cubic Cr2Ti (Fd-3m) (+1% strain along the [111] axis, no transverse cell relaxation) was studied in DFT (PBEsol), where its density of states within about 0.2 eV of the Fermi energy equals 0.543 states/eV per atom, its strain energy per atom equals 1.280 meV atom⁻¹ and its uniaxial stress (tension positive) equals 3.175 GPa.
Within r2SCAN meta-GGA, hexagonal Sc2NaRbS4 (P-6m2) is found to have an atomic volume of 22 A^3/atom.
monoclinic AlGaIn2P4 (Pm) (-2% strain applied along the [010] axis) was studied in PET-OMAD-S (machine-learned potential), where its atomic volume equals 23 A^3/atom.
Within HISS, monoclinic CdLiKO2 (C2/m) is found to have a calculated smallest direct gap of 3.351 eV.
tetragonal CuY2Mg (P4mm) was studied in LDA+SOC, where its density of states within about 0.2 eV of the Fermi energy equals 1.308 states/eV per atom.
hexagonal MgCd2S3 (P6_3mc) was studied in DFT-LDA, where its ΔHf equals -0.9 eV atom⁻¹.
Within optB88-vdW, cubic SnNiGe (F-43m) is found to have a density of states within about 0.2 eV of the Fermi energy of 0.416 states/eV per atom, a mean magnitude of the group velocity on the Fermi surface of 7.948 10⁵ m/s, a Hill shear modulus of 23.48 GPa, a modulus of elasticity (Hill average) of 64.81 GPa, a C11 of 138.0 GPa and a C12 of 65.94 GPa.
trigonal TlSrCsI6 (P312) (using the CsSrInI6 cell parameters) was studied in r2SCAN meta-GGA (remark: without LO-TO splitting), where its maximum zone-center phonon frequency (no LO-TO splitting) equals 133 cm⁻¹.
Within r2SCAN meta-GGA, rhombohedral Hg5Se4Te (R3m) (+2.4% strain applied along the [0001] axis) is found to have a lowest zone-center optical phonon frequency (negative if imaginary) of 15.89 cm⁻¹.
Within DFT (PBEsol), trigonal Al3P2As (P3m1) is found to have an effective mass of electrons of 0.32 m0.
orthorhombic Ta2AlScO8 (Imm2) was studied in DFT (PBEsol), where its shear sound speed (polycrystalline) equals 3.883 km/s and its θD from the mean sound velocity equals 579.0 K.
trigonal Zn2CdTe3 (P31m) was studied in r2SCAN meta-GGA, where its atomic volume equals 31 A^3/atom.